Calculated properties

## self-supporting (101)-cut sheet of tetragonal anatase (I41/amd) TiO$_2$ made up of 4 layers of cations, 2×1 in-plane cell, NH takes the place of 2 of the oxygen atoms per 39 Å² of each surface
LDA on r2SCAN+rVV10 geometries results
remark: not checked against measurements; these methods wrongly put other TiO2 phases below rutile
energy relative to the bulk rutile (P42/mnm) phase and free NH3 and H2O at 0 K: 410.3 meV per cation
excess energy of the underlying bulk polymorph over bulk rutile (P42/mnm): -35.8 meV per cation